When Sn2CaTe3 (space group Immm) is calculated with r2SCAN+rVV10, the rms displacement along one axis at 298 K (Ca) is 0.114 Å, the rms displacement along one axis at 298 K (Sn) is 0.137 Å and the rms displacement along one axis at 298 K (Te) is 0.107 Å.
When Ga2CdCl8 (space group C2/m) is calculated with r2SCAN+rVV10, the rms displacement along one axis at 298 K (Cd) is 0.180 Å, the rms displacement along one axis at 298 K (Ga) is 0.161 Å and the rms displacement along one axis at 298 K (Cl) is 0.185 Å.
We ran r2SCAN on cubic Hf3N4 and found that its rms displacement along one axis at 298 K (Hf) is 0.057 Å and its rms displacement along one axis at 298 K (N) is 0.063 Å.
We ran r2SCAN on quaternary Heusler AlCoFeTi and found that its rms displacement along one axis at 298 K (Ti) is 0.054 Å, its rms displacement along one axis at 298 K (Fe) is 0.054 Å, its rms displacement along one axis at 298 K (Co) is 0.055 Å and its rms displacement along one axis at 298 K (Al) is 0.060 Å.
When MnBaB2O5 (space group P2_1/c) is calculated with r2SCAN+U, the rms displacement along one axis at 298 K (Ba) is 0.089 Å, the rms displacement along one axis at 298 K (Mn) is 0.087 Å, the rms displacement along one axis at 298 K (B) is 0.087 Å and the rms displacement along one axis at 298 K (O) is 0.101 Å.
When PbK4O4 (space group P-1) is calculated with r2SCAN, the rms displacement along one axis at 298 K (K) is 0.142 Å, the rms displacement along one axis at 298 K (Pb) is 0.105 Å and the rms displacement along one axis at 298 K (O) is 0.141 Å.
We ran r2SCAN+rVV10 on cubic BiNa3 and found that its rms displacement along one axis at 298 K (Na) is 0.215 Å and its rms displacement along one axis at 298 K (Bi) is 0.146 Å.
We ran r2SCAN on antiperovskite CuCo3N and found that its rms displacement along one axis at 298 K (Co) is 0.068 Å, its rms displacement along one axis at 298 K (Cu) is 0.078 Å and its rms displacement along one axis at 298 K (N) is 0.061 Å.
We ran r2SCAN+U+rVV10 on HfNiCl6 (space group P-31c) and found that its rms displacement along one axis at 298 K (Ni) is 0.127 Å, its rms displacement along one axis at 298 K (Hf) is 0.121 Å and its rms displacement along one axis at 298 K (Cl) is 0.138 Å.
When Sc2Se2S (space group Immm) is calculated with r2SCAN, the rms displacement along one axis at 298 K (Sc) is 0.090 Å, the rms displacement along one axis at 298 K (Se) is 0.086 Å and the rms displacement along one axis at 298 K (S) is 0.101 Å.
We ran r2SCAN on NP-SnPtLa and found that its rms displacement along one axis at 298 K (La) is 0.094 Å, its rms displacement along one axis at 298 K (Pt) is 0.096 Å and its rms displacement along one axis at 298 K (Sn) is 0.087 Å.
When B2 HgPr is calculated with r2SCAN, the rms displacement along one axis at 298 K (Pr) is 0.122 Å and the rms displacement along one axis at 298 K (Hg) is 0.145 Å.
We ran r2SCAN on Ba3TiSn2O9 (space group P-3m1) and found that its rms displacement along one axis at 298 K (Ba) is 0.072 Å, its rms displacement along one axis at 298 K (Ti) is 0.061 Å, its rms displacement along one axis at 298 K (Sn) is 0.050 Å and its rms displacement along one axis at 298 K (O) is 0.081 Å.
We ran r2SCAN on InAuYb (space group P-62m) and found that its rms displacement along one axis at 298 K (Yb) is 0.099 Å, its rms displacement along one axis at 298 K (Au) is 0.101 Å and its rms displacement along one axis at 298 K (In) is 0.100 Å.
When Mn5Si2 (space group P41212) is calculated with r2SCAN, the rms displacement along one axis at 298 K (Mn) is 0.073 Å and the rms displacement along one axis at 298 K (Si) is 0.079 Å.
We ran r2SCAN+rVV10 on ordered W0.5Mo0.5Se1.5S0.5 (space group P3m1) and found that its rms displacement along one axis at 298 K (W) is 0.064 Å, its rms displacement along one axis at 298 K (Mo) is 0.065 Å, its rms displacement along one axis at 298 K (Se) is 0.072 Å and its rms displacement along one axis at 298 K (S) is 0.073 Å.
When perovskite RuYO3 is calculated with r2SCAN, the rms displacement along one axis at 298 K (Y) is 0.068 Å, the rms displacement along one axis at 298 K (Ru) is 0.055 Å and the rms displacement along one axis at 298 K (O) is 0.075 Å.
We ran r2SCAN on WYB4 (space group Pbam) and found that its rms displacement along one axis at 298 K (Y) is 0.052 Å, its rms displacement along one axis at 298 K (W) is 0.041 Å and its rms displacement along one axis at 298 K (B) is 0.060 Å.
When CuAgS (space group Cmcm) is calculated with r2SCAN, the rms displacement along one axis at 298 K (Ag) is 0.195 Å, the rms displacement along one axis at 298 K (Cu) is 0.145 Å and the rms displacement along one axis at 298 K (S) is 0.129 Å.
We ran r2SCAN on NaVS2 (space group R3m) and found that its rms displacement along one axis at 298 K (Na) is 0.123 Å, its rms displacement along one axis at 298 K (V) is 0.091 Å and its rms displacement along one axis at 298 K (S) is 0.088 Å.
We ran r2SCAN on Al6Hf6N (space group Fd-3m) and found that its rms displacement along one axis at 298 K (Hf) is 0.060 Å, its rms displacement along one axis at 298 K (Al) is 0.071 Å and its rms displacement along one axis at 298 K (N) is 0.070 Å.
We ran r2SCAN+U on Fe2K4O5 (space group P2_1/c) and found that its rms displacement along one axis at 298 K (K) is 0.127 Å, its rms displacement along one axis at 298 K (Fe) is 0.084 Å and its rms displacement along one axis at 298 K (O) is 0.111 Å.
When FeGeB2O6 (space group P-1) is calculated with r2SCAN+U, the rms displacement along one axis at 298 K (Fe) is 0.069 Å, the rms displacement along one axis at 298 K (Ge) is 0.055 Å, the rms displacement along one axis at 298 K (B) is 0.065 Å and the rms displacement along one axis at 298 K (O) is 0.069 Å.
We ran r2SCAN+rVV10 on VSe3 (space group P2_1/m) and found that its rms displacement along one axis at 298 K (V) is 0.096 Å and its rms displacement along one axis at 298 K (Se) is 0.111 Å.